Calculations on monoclinic gold(III) oxide chloride (AuOCl) (space group P21/c, #14) with r2SCAN+rVV10 yield a magnetic moment per atom of 0.00 μ_B/atom.